Relaxed structures from a DFT study of these cases:
- interstitial N in Zr4Al3 (P6/mmm)
- the rearranged defect that began as N on Zr's site in Zr4Al3 (P6/mmm)
- interstitial N next to a vacancy of Zr in Zr4Al3 (P6/mmm)
- interstitial N next to a vacancy of Al in Zr4Al3 (P6/mmm)

They can include metastable forms and reference structures, such as a clean host or a free molecule. Learned potentials proposed many of the starting structures, and made any amorphous part.

A periodic cell (Al81NZr108), relaxed in r2SCAN:
190
Lattice="0 0 16.1512 16.3255 0 0 -8.1627 14.1383 0" pbc="T T T"
Al 12.241 2.356 0
Al 0.002 4.715 0
Al 10.885 4.713 0.001
Al -4.079 7.066 0.002
Al -1.361 7.068 0.001
Al 6.804 7.068 0
Al 9.525 7.068 0
Al -2.72 9.423 0
Al -1.361 11.78 0
Zr -8.125 14.073 1.316
Zr 5.44 0.002 1.403
Zr -2.715 4.702 1.401
Zr 2.739 4.714 1.4
Zr 8.167 4.714 1.402
Zr -5.44 9.422 1.401
Zr -0.003 9.422 1.402
Zr 5.441 9.428 1.403
Zr 2.711 14.123 1.4
N -0.745 1.29 2.692
Zr 2.811 1.568 2.692
Zr 8.168 1.57 2.692
Zr 13.569 1.574 2.692
Zr 5.442 3.142 2.692
Zr 0.015 3.174 2.692
Zr 10.857 3.151 2.692
Zr 0.005 6.312 2.692
Zr 5.447 6.293 2.692
Zr 10.884 6.283 2.692
Zr 2.719 7.849 2.692
Zr -2.721 7.854 2.692
Zr 8.164 7.861 2.692
Zr -2.727 10.999 2.692
Zr 2.721 10.996 2.692
Zr 8.146 11.02 2.692
Zr 5.399 12.488 2.692
Zr -5.454 12.594 2.692
Zr -0.01 12.568 2.692
Zr 5.44 0.002 3.981
Zr -2.715 4.702 3.983
Zr 2.739 4.714 3.984
Zr 8.167 4.714 3.982
Zr -5.44 9.422 3.983
Zr -0.003 9.422 3.982
Zr 5.441 9.428 3.981
Zr 2.711 14.123 3.984
Zr -8.125 14.073 4.068
Al 1.365 2.352 5.412
Al 4.089 2.357 5.394
Al 6.805 2.356 5.386
Al 9.521 2.356 5.386
Al 12.241 2.356 5.384
Al 0.002 4.715 5.384
Al 5.446 4.714 5.386
Al 10.885 4.713 5.383
Al -4.079 7.066 5.382
Al -1.361 7.068 5.383
Al 1.362 7.071 5.386
Al 4.084 7.071 5.386
Al 6.804 7.068 5.384
Al 9.525 7.068 5.384
Al -2.72 9.423 5.384
Al 2.72 9.423 5.386
Al 8.164 9.42 5.39
Al -6.788 11.757 5.404
Al -4.077 11.778 5.39
Al -1.361 11.78 5.384
Al 1.357 11.779 5.386
Al 4.077 11.776 5.394
Al 6.798 11.768 5.409
Al -5.427 14.135 5.409
Al -0.003 14.137 5.386
Al 5.443 14.133 5.412
Al -1.371 2.375 5.531
Zr -0.007 0.013 6.84
Zr 10.885 0.002 6.785
Zr -2.726 4.721 6.798
Zr 2.719 4.713 6.785
Zr 8.164 4.713 6.788
Zr -5.439 9.42 6.787
Zr -0.001 9.424 6.788
Zr 5.444 9.426 6.789
Zr -2.722 14.137 6.789
Zr 2.728 1.572 8.087
Zr 8.162 1.57 8.076
Zr 13.591 1.576 8.103
Zr 5.443 3.144 8.076
Zr 10.878 3.143 8.08
Zr 0.003 3.156 8.103
Zr 0.002 6.289 8.08
Zr 5.443 6.284 8.076
Zr 10.883 6.284 8.076
Zr -2.721 7.855 8.076
Zr 2.722 7.855 8.076
Zr 8.163 7.852 8.078
Zr -2.718 10.995 8.078
Zr 2.718 10.996 8.076
Zr 8.161 10.99 8.084
Zr -5.436 12.566 8.084
Zr -0.002 12.566 8.076
Zr 5.438 12.562 8.087
Zr -0.002 0.004 9.386
Zr 5.444 0 9.366
Zr -2.724 4.717 9.372
Zr 2.725 4.716 9.365
Zr 8.162 4.714 9.365
Zr -5.441 9.425 9.365
Zr 0 9.426 9.365
Zr 5.441 9.424 9.366
Zr 2.716 14.136 9.365
Al 2.727 0 10.767
Al 8.161 0 10.767
Al -1.363 2.361 10.767
Al 1.366 2.362 10.767
Al 4.085 2.359 10.767
Al 6.802 2.357 10.767
Al 9.52 2.357 10.767
Al 12.236 2.358 10.767
Al 0.003 4.72 10.767
Al 5.444 4.714 10.767
Al 10.88 4.714 10.767
Al -4.083 7.072 10.767
Al -1.36 7.073 10.767
Al 1.362 7.072 10.767
Al 4.082 7.07 10.767
Al 6.803 7.069 10.767
Al 9.523 7.069 10.767
Al -2.721 9.426 10.767
Al 2.72 9.426 10.767
Al 8.163 9.423 10.767
Al -6.8 11.777 10.767
Al -4.08 11.781 10.767
Al -1.36 11.781 10.767
Al 1.358 11.781 10.767
Al 4.077 11.78 10.767
Al 6.8 11.776 10.767
Al 5.434 14.136 10.767
Zr -0.002 0.004 12.149
Zr 5.444 0 12.169
Zr -2.724 4.717 12.163
Zr 2.725 4.716 12.169
Zr 8.162 4.714 12.17
Zr -5.441 9.425 12.17
Zr 0 9.426 12.17
Zr 5.441 9.424 12.169
Zr 2.716 14.136 12.169
Zr 2.728 1.572 13.448
Zr 13.591 1.576 13.432
Zr 0.003 3.156 13.432
Zr 5.438 12.562 13.448
Zr 8.162 1.57 13.459
Zr 5.443 3.144 13.458
Zr 10.878 3.143 13.455
Zr 0.002 6.289 13.455
Zr 5.443 6.284 13.459
Zr 10.883 6.284 13.459
Zr -2.721 7.855 13.459
Zr 2.722 7.855 13.459
Zr 8.163 7.852 13.456
Zr -2.718 10.995 13.456
Zr 2.718 10.996 13.458
Zr 8.161 10.99 13.451
Zr -5.436 12.566 13.451
Zr -0.002 12.566 13.459
Zr -0.007 0.013 14.695
Zr -2.726 4.721 14.737
Zr 8.164 4.713 14.747
Zr -5.439 9.42 14.748
Zr -0.001 9.424 14.747
Zr 5.444 9.426 14.746
Zr -2.722 14.137 14.746
Zr 10.885 0.002 14.75
Zr 2.719 4.713 14.75
Al -1.371 2.375 16.003
Al 1.365 2.352 16.123
Al 4.089 2.357 16.141
Al 6.805 2.356 16.149
Al 9.521 2.356 16.149
Al 5.446 4.714 16.149
Al 1.362 7.071 16.149
Al 4.084 7.071 16.149
Al 2.72 9.423 16.149
Al 8.164 9.42 16.145
Al -6.788 11.757 16.131
Al -4.077 11.778 16.145
Al 1.357 11.779 16.149
Al 4.077 11.776 16.141
Al 6.798 11.768 16.125
Al -5.427 14.135 16.125
Al -0.003 14.137 16.149
Al 5.443 14.133 16.123

A periodic cell (Al81NZr108), relaxed in r2SCAN:
190
Lattice="0 0 16.1512 16.3255 0 0 -8.1627 14.1383 0" pbc="T T T"
Al 2.704 0.009 0.004
Al 6.802 2.356 -0.001
Al 5.451 4.717 0.002
Al 10.9 4.703 0.004
Al -4.069 7.047 0.013
Al -1.361 7.05 0.004
Al 4.09 7.075 0.002
Al 6.809 7.073 0.005
Al 9.533 7.066 0.002
Al -2.723 9.415 0.002
Al 2.721 9.426 -0.001
Al 8.165 9.436 0.002
Al -6.815 11.804 0.013
Al -4.091 11.785 0.002
Al -1.367 11.778 0.005
Al 1.352 11.776 0.002
Al 6.802 11.801 0.004
Al -0.009 14.134 0.002
Zr 5.428 0.001 1.401
Zr 10.884 0 1.403
Zr -0.121 0.209 1.41
Zr -2.6 4.503 1.41
Zr 2.721 4.713 1.403
Zr 8.176 4.712 1.401
Zr -5.442 9.426 1.4
Zr -0.006 9.414 1.401
Zr 5.448 9.437 1.401
N -1.36 2.356 1.586
Zr 2.714 1.57 2.694
Zr 8.158 1.57 2.691
Zr 5.447 3.143 2.691
Zr 10.89 3.142 2.694
Zr -0.004 6.278 2.694
Zr 5.442 6.284 2.692
Zr 10.895 6.27 2.689
Zr -2.715 7.838 2.689
Zr 2.724 7.858 2.691
Zr 8.169 7.858 2.69
Zr -2.727 10.993 2.69
Zr 2.718 10.993 2.691
Zr 8.157 11.013 2.689
Zr -5.453 12.581 2.689
Zr 0 12.567 2.692
Zr 5.446 12.573 2.694
Zr 13.513 1.518 2.801
Zr 0.091 3.195 2.801
Zr 5.443 0.001 3.98
Zr -2.742 4.75 4.023
Zr 2.729 4.717 3.999
Zr 8.162 4.712 3.98
Zr -5.442 9.426 3.975
Zr 0.001 9.426 3.98
Zr 5.441 9.425 3.98
Zr -8.141 14.101 4.023
Zr 2.713 14.134 3.999
Al 8.158 -0.001 5.385
Al -1.36 2.356 5.43
Al 1.374 2.351 5.428
Al 4.087 2.356 5.388
Al 6.802 2.356 5.385
Al 9.518 2.357 5.388
Al 12.231 2.362 5.428
Al 0.002 4.727 5.428
Al 5.446 4.714 5.385
Al 10.877 4.714 5.392
Al -4.084 7.073 5.389
Al -1.358 7.076 5.392
Al 1.363 7.074 5.388
Al 4.084 7.072 5.385
Al 6.804 7.07 5.382
Al 9.523 7.07 5.38
Al -2.722 9.426 5.38
Al 2.721 9.426 5.385
Al 8.163 9.425 5.38
Al -6.8 11.778 5.389
Al -4.081 11.781 5.38
Al -1.362 11.781 5.382
Al 1.357 11.779 5.385
Al 4.079 11.777 5.388
Al 6.8 11.775 5.392
Al -5.435 14.137 5.392
Al 5.44 14.124 5.428
Zr -2.723 4.716 6.808
Zr 2.73 4.718 6.8
Zr 8.164 4.714 6.785
Zr -5.442 9.426 6.781
Zr -0.002 9.425 6.785
Zr 5.444 9.426 6.785
Zr -8.161 14.135 6.808
Zr -2.722 14.137 6.785
Zr 2.712 14.133 6.8
Zr 2.726 1.571 8.083
Zr 8.16 1.571 8.077
Zr 13.602 1.569 8.095
Zr 0.003 3.143 8.095
Zr 5.444 3.142 8.077
Zr 10.878 3.142 8.083
Zr 0.002 6.288 8.083
Zr 5.444 6.285 8.075
Zr 10.88 6.288 8.078
Zr -2.723 7.86 8.078
Zr 2.722 7.857 8.077
Zr 8.164 7.855 8.076
Zr -2.722 10.996 8.076
Zr 2.72 10.994 8.077
Zr 8.165 10.991 8.078
Zr -5.438 12.563 8.078
Zr -0.002 12.566 8.075
Zr 5.439 12.563 8.083
Zr -2.725 4.72 9.373
Zr 2.724 4.715 9.369
Zr 8.162 4.714 9.364
Zr -5.442 9.426 9.366
Zr -0.001 9.427 9.364
Zr 5.443 9.424 9.364
Zr -8.159 14.131 9.373
Zr -2.72 14.137 9.364
Zr 2.717 14.136 9.369
Al -1.36 2.356 10.771
Al 1.365 2.356 10.768
Al 4.087 2.357 10.764
Al 6.802 2.356 10.764
Al 9.518 2.356 10.764
Al 12.239 2.357 10.768
Al 0.002 4.717 10.768
Al 5.446 4.715 10.766
Al 10.881 4.715 10.768
Al -4.082 7.071 10.77
Al -1.361 7.072 10.768
Al 1.363 7.074 10.764
Al 4.085 7.072 10.766
Al 6.805 7.071 10.768
Al 9.524 7.071 10.769
Al -2.723 9.426 10.769
Al 2.721 9.426 10.764
Al 8.164 9.425 10.769
Al -6.801 11.78 10.77
Al -4.082 11.78 10.769
Al -1.363 11.78 10.768
Al 1.357 11.779 10.766
Al 4.078 11.777 10.764
Al 6.803 11.779 10.768
Al -5.44 14.136 10.768
Al -0.004 14.136 10.766
Al 5.44 14.134 10.768
Zr -0.001 0.002 12.166
Zr -2.72 4.711 12.166
Zr 2.728 4.717 12.162
Zr 8.163 4.715 12.169
Zr -5.442 9.426 12.174
Zr -0.002 9.427 12.169
Zr 5.444 9.424 12.169
Zr -2.721 14.136 12.169
Zr 2.714 14.134 12.162
Zr 2.742 1.57 13.444
Zr 13.574 1.553 13.44
Zr 10.863 3.142 13.444
Zr 0.031 3.16 13.44
Zr 0.01 6.302 13.444
Zr 5.432 12.549 13.444
Zr 8.153 1.568 13.453
Zr 5.452 3.145 13.453
Zr 5.45 6.288 13.459
Zr 10.885 6.283 13.463
Zr -2.721 7.854 13.463
Zr 2.728 7.861 13.453
Zr 8.166 7.857 13.463
Zr -2.724 10.994 13.463
Zr 2.713 10.99 13.453
Zr 8.163 10.997 13.463
Zr -5.443 12.568 13.463
Zr -0.008 12.563 13.459
Zr -2.727 4.723 14.748
Zr 2.749 4.729 14.733
Zr 8.163 4.715 14.748
Zr -5.442 9.426 14.748
Zr -0.002 9.427 14.748
Zr 5.444 9.424 14.748
Zr -8.157 14.128 14.748
Zr -2.721 14.136 14.748
Zr 2.692 14.122 14.733
Al -1.36 2.356 15.865
Al 12.192 2.333 16.078
Al 1.412 2.379 16.078
Al 4.092 2.36 16.14
Al 9.513 2.352 16.14
Al 0.046 4.746 16.078
Al 1.369 7.076 16.14
Al 4.073 11.775 16.14
Al 5.396 14.105 16.078

A periodic cell (Al81NZr107, net moment 0.4 μB), relaxed in r2SCAN:
189
Lattice="0 0 16.1512 16.3255 0 0 -8.1627 14.1383 0" pbc="T T T"
Al 8.163 0.004 0
Al 4.09 2.368 0.008
Al 6.803 2.36 0.004
Al 9.523 2.36 0.004
Al 12.236 2.368 0.008
Al 5.443 4.715 0.003
Al 10.882 4.715 0.003
Al 6.803 7.065 0.002
Al 9.522 7.065 0.002
Al -2.718 9.43 -0.001
Al 2.718 9.43 -0.001
Al 8.163 9.409 0
Al -4.071 11.775 0.003
Al -1.359 11.786 0.002
Al 1.359 11.786 0.002
Al 4.071 11.775 0.003
Zr 0 0.075 0.654
Zr 5.44 0.002 1.409
Zr 10.886 0.002 1.409
Zr -2.723 4.724 1.396
Zr 2.723 4.724 1.396
Zr 8.163 4.709 1.405
Zr 0 9.432 1.403
Zr 5.441 9.42 1.407
Zr 10.885 9.42 1.407
N 0 1.172 2.401
Zr 2.569 1.531 2.609
Zr 13.756 1.531 2.609
Zr 0 3.235 2.616
Zr 8.163 1.572 2.692
Zr 5.427 3.138 2.686
Zr 10.898 3.138 2.686
Zr 0 6.317 2.688
Zr 5.437 6.274 2.693
Zr 10.888 6.274 2.693
Zr -2.719 7.857 2.692
Zr 2.719 7.857 2.692
Zr 8.163 7.853 2.693
Zr -2.729 11 2.692
Zr 2.729 11 2.692
Zr 8.163 10.997 2.651
Zr -5.444 12.538 2.656
Zr 5.444 12.538 2.656
Zr 0 12.57 2.694
Zr 8.163 14.029 3.948
Zr -2.711 4.7 3.976
Zr 2.711 4.7 3.976
Zr 8.163 4.703 3.982
Zr 0 9.427 3.987
Zr 5.442 9.417 3.985
Zr 10.883 9.417 3.985
Zr -2.741 14.135 3.975
Zr 2.741 14.135 3.975
Al -1.352 2.347 5.421
Al 1.352 2.347 5.421
Al 4.059 2.343 5.354
Al 6.794 2.349 5.374
Al 9.531 2.349 5.374
Al 12.267 2.343 5.354
Al 0 4.713 5.383
Al 5.432 4.702 5.376
Al 10.893 4.702 5.376
Al -4.079 7.063 5.383
Al -1.361 7.068 5.387
Al 1.361 7.068 5.387
Al 4.079 7.063 5.383
Al 6.801 7.06 5.384
Al 9.525 7.06 5.384
Al -2.722 9.425 5.386
Al 2.722 9.425 5.386
Al 8.163 9.413 5.384
Al -4.09 11.778 5.38
Al -1.364 11.784 5.383
Al 1.364 11.784 5.383
Al 4.09 11.778 5.38
Al 6.802 11.753 5.394
Al 9.524 11.753 5.394
Al -5.471 14.128 5.36
Al 0 14.137 5.38
Al 5.471 14.128 5.36
Zr -2.719 4.707 6.784
Zr 2.719 4.707 6.784
Zr 8.163 4.703 6.781
Zr 0 9.427 6.788
Zr 5.443 9.42 6.789
Zr 10.883 9.42 6.789
Zr -2.733 14.136 6.777
Zr 2.733 14.136 6.777
Zr -8.163 14.136 6.852
Zr 2.711 1.56 8.092
Zr 8.163 1.566 8.07
Zr 13.614 1.56 8.092
Zr 0 3.129 8.096
Zr 5.435 3.134 8.075
Zr 10.89 3.134 8.075
Zr 0 6.28 8.079
Zr 5.44 6.279 8.074
Zr 10.885 6.279 8.074
Zr -2.723 7.854 8.075
Zr 2.723 7.854 8.075
Zr 8.163 7.853 8.08
Zr -2.727 11 8.079
Zr 2.727 11 8.079
Zr 8.163 11.006 8.096
Zr -5.453 12.57 8.098
Zr 0 12.57 8.074
Zr 5.453 12.57 8.098
Zr 5.439 0 9.363
Zr 10.887 0 9.363
Zr -2.721 4.711 9.364
Zr 2.721 4.711 9.364
Zr 8.163 4.711 9.361
Zr -5.444 9.429 9.37
Zr 0 9.429 9.364
Zr 5.444 9.429 9.37
Zr 0 0.001 9.472
Al 2.703 0 10.81
Al 8.163 0.001 10.765
Al 13.622 0 10.81
Al -1.353 2.342 10.805
Al 1.353 2.342 10.805
Al 4.078 2.354 10.77
Al 6.802 2.356 10.764
Al 9.523 2.356 10.764
Al 12.248 2.354 10.77
Al 0 4.712 10.768
Al 5.443 4.713 10.764
Al 10.882 4.713 10.764
Al -4.083 7.072 10.764
Al -1.361 7.074 10.764
Al 1.361 7.074 10.764
Al 4.083 7.072 10.764
Al 6.803 7.069 10.767
Al 9.522 7.069 10.767
Al -2.722 9.43 10.767
Al 2.722 9.43 10.767
Al 8.163 9.433 10.777
Al -6.812 11.8 10.816
Al -4.089 11.788 10.778
Al -1.361 11.785 10.768
Al 1.361 11.785 10.768
Al 4.089 11.788 10.778
Al 6.812 11.8 10.816
Zr 5.442 0.001 12.168
Zr 10.883 0.001 12.168
Zr -2.724 4.719 12.155
Zr 2.724 4.719 12.155
Zr 8.163 4.713 12.167
Zr -5.443 9.429 12.168
Zr 0 9.431 12.165
Zr 5.443 9.429 12.168
Zr 0 0.01 12.506
Zr 0 3.19 13.449
Zr 0 6.297 13.45
Zr 2.758 1.588 13.463
Zr 8.163 1.573 13.458
Zr 13.567 1.588 13.463
Zr 5.445 3.146 13.456
Zr 10.881 3.146 13.456
Zr 5.444 6.287 13.456
Zr 10.881 6.287 13.456
Zr -2.723 7.865 13.454
Zr 2.723 7.865 13.454
Zr 8.163 7.856 13.462
Zr -2.724 11.003 13.462
Zr 2.724 11.003 13.462
Zr 8.163 10.966 13.486
Zr -5.422 12.556 13.487
Zr 0 12.572 13.459
Zr 5.422 12.556 13.487
Zr -2.733 4.739 14.733
Zr 2.733 4.739 14.733
Zr 8.163 4.714 14.748
Zr -5.443 9.426 14.75
Zr 0 9.439 14.742
Zr 5.443 9.426 14.75
Zr 5.441 0.008 14.756
Zr 10.885 0.008 14.756
Al -1.409 2.463 16.011
Al 1.409 2.463 16.011
Al 2.781 0.004 16.126
Al 13.545 0.004 16.126
Al 0 4.759 16.131
Al -4.084 7.076 16.149
Al -1.363 7.088 16.143
Al 1.363 7.088 16.143
Al 4.084 7.076 16.149
Al 6.774 11.727 16.139
Al 9.551 11.727 16.139

A periodic cell (Al81NZr107), relaxed in r2SCAN:
189
Lattice="0 0 16.1512 16.3255 0 0 -8.1627 14.1383 0" pbc="T T T"
Al 2.7 0.027 0.02
Al 8.157 -0.001 0.01
Al 13.609 0.009 0.002
Al 4.052 2.372 0.013
Al 6.796 2.357 0.006
Al 9.523 2.354 0.007
Al 12.254 2.356 0.002
Al 10.88 4.712 0.003
Al -1.347 7.038 0.02
Al 1.359 7.036 0.013
Al -4.076 7.067 0.003
Al 9.527 7.071 0.003
Al -2.715 9.416 0.016
Al 2.718 9.419 0.006
Al 8.167 9.428 0.003
Al -6.802 11.788 0.003
Al -4.086 11.791 0.016
Al -1.364 11.78 0.01
Al 1.357 11.778 0.01
Al 4.079 11.783 0.007
Al 6.8 11.779 0.003
Zr 2.81 4.764 1.292
Zr 5.428 0.012 1.411
Zr 10.904 0.012 1.408
Zr 8.159 4.709 1.406
Zr 13.556 4.726 1.384
Zr -5.431 9.431 1.41
Zr 0.003 9.407 1.411
Zr 5.437 9.424 1.406
Zr 8.15 14.09 1.384
Zr 8.145 1.58 2.692
Zr 13.657 1.601 2.692
Zr 2.291 1.948 2.692
Zr 10.912 3.132 2.692
Zr 5.42 3.153 2.692
N 1.432 3.969 2.692
Zr 0.112 5.723 2.692
Zr 5.454 6.291 2.692
Zr 10.901 6.284 2.692
Zr -2.703 7.816 2.692
Zr 2.72 7.83 2.692
Zr 8.156 7.85 2.692
Zr -2.728 10.992 2.692
Zr 2.72 10.977 2.692
Zr 8.172 11.012 2.692
Zr -5.466 12.603 2.692
Zr -0.009 12.562 2.692
Zr 5.447 12.597 2.692
Zr 5.428 0.012 3.973
Zr 10.904 0.012 3.976
Zr 8.159 4.709 3.978
Zr 13.556 4.726 4
Zr -5.431 9.431 3.973
Zr 0.003 9.407 3.973
Zr 5.437 9.424 3.978
Zr 8.15 14.09 4
Zr 2.81 4.764 4.091
Al 2.7 0.027 5.364
Al 8.157 -0.001 5.373
Al 13.609 0.009 5.381
Al -1.344 2.366 5.412
Al 4.052 2.372 5.371
Al 6.796 2.357 5.377
Al 9.523 2.354 5.376
Al 12.254 2.356 5.381
Al 5.471 4.72 5.41
Al 10.88 4.712 5.381
Al -1.347 7.038 5.364
Al 1.359 7.036 5.371
Al -4.076 7.067 5.381
Al 4.102 7.09 5.41
Al 6.814 7.076 5.39
Al 9.527 7.071 5.381
Al -2.715 9.416 5.367
Al 2.718 9.419 5.377
Al 8.167 9.428 5.381
Al -6.802 11.788 5.381
Al -4.086 11.791 5.367
Al -1.364 11.78 5.373
Al 1.357 11.778 5.373
Al 4.079 11.783 5.376
Al 6.8 11.779 5.381
Al 1.358 2.354 5.589
Al -0.003 4.712 5.589
Zr 5.43 0.007 6.766
Zr 10.885 0.001 6.778
Zr 8.164 4.712 6.781
Zr 13.594 4.712 6.794
Zr -5.435 9.429 6.774
Zr 0 9.411 6.766
Zr 5.441 9.427 6.781
Zr 8.157 14.129 6.794
Zr 2.7 4.701 6.864
Zr 2.733 1.548 8.111
Zr 8.162 1.566 8.072
Zr 13.596 1.566 8.088
Zr -0.014 3.134 8.12
Zr 5.453 3.139 8.086
Zr 10.882 3.142 8.074
Zr -0.014 6.305 8.111
Zr 5.448 6.287 8.083
Zr 10.883 6.285 8.075
Zr -2.728 7.857 8.078
Zr 2.724 7.865 8.086
Zr 8.167 7.857 8.077
Zr -2.718 10.998 8.067
Zr 2.716 10.998 8.072
Zr 8.164 10.995 8.075
Zr -5.443 12.56 8.078
Zr -0.002 12.566 8.069
Zr 5.441 12.566 8.074
Zr 10.882 -0.001 9.362
Zr 2.719 4.712 9.398
Zr 8.164 4.712 9.364
Zr 13.598 4.716 9.375
Zr -5.442 9.425 9.361
Zr -0.002 9.434 9.359
Zr 5.441 9.427 9.364
Zr -2.715 14.132 9.359
Zr 8.162 14.131 9.375
Al 1.362 2.348 10.767
Al 4.093 2.348 10.767
Al 6.807 2.352 10.767
Al 9.522 2.354 10.767
Al 12.237 2.353 10.767
Al 14.956 2.351 10.767
Al -0.006 4.718 10.767
Al 5.453 4.712 10.767
Al 10.878 4.713 10.767
Al -1.367 7.081 10.767
Al 1.359 7.083 10.767
Al 4.087 7.079 10.767
Al 6.805 7.071 10.767
Al 9.524 7.07 10.767
Al 12.239 7.074 10.767
Al -2.723 9.429 10.767
Al 2.72 9.431 10.767
Al 8.164 9.425 10.767
Al -4.079 11.778 10.767
Al -1.361 11.782 10.767
Al 1.358 11.784 10.767
Al 4.079 11.782 10.767
Al 6.799 11.777 10.767
Al 9.525 11.775 10.767
Al -5.435 14.126 10.767
Al 0 14.136 10.767
Al 5.435 14.134 10.767
Zr 2.719 4.712 12.137
Zr 10.882 -0.001 12.173
Zr 8.164 4.712 12.171
Zr 13.598 4.716 12.16
Zr -5.442 9.425 12.174
Zr -0.002 9.434 12.176
Zr 5.441 9.427 12.171
Zr -2.715 14.132 12.176
Zr 8.162 14.131 12.16
Zr 2.733 1.548 13.424
Zr 13.596 1.566 13.447
Zr -0.014 3.134 13.415
Zr 5.453 3.139 13.449
Zr -0.014 6.305 13.424
Zr 2.724 7.865 13.449
Zr 8.162 1.566 13.463
Zr 10.882 3.142 13.461
Zr 5.448 6.287 13.452
Zr 10.883 6.285 13.46
Zr -2.728 7.857 13.457
Zr 8.167 7.857 13.458
Zr -2.718 10.998 13.468
Zr 2.716 10.998 13.463
Zr 8.164 10.995 13.46
Zr -5.443 12.56 13.457
Zr -0.002 12.566 13.466
Zr 5.441 12.566 13.461
Zr 2.7 4.701 14.671
Zr 13.594 4.712 14.741
Zr 8.157 14.129 14.741
Zr 5.43 0.007 14.769
Zr 10.885 0.001 14.757
Zr 8.164 4.712 14.754
Zr -5.435 9.429 14.76
Zr 0 9.411 14.769
Zr 5.441 9.427 14.754
Al 1.358 2.354 15.946
Al -0.003 4.712 15.946
Al -1.344 2.366 16.122
Al 5.471 4.72 16.125
Al 4.102 7.09 16.125
Al 6.814 7.076 16.145
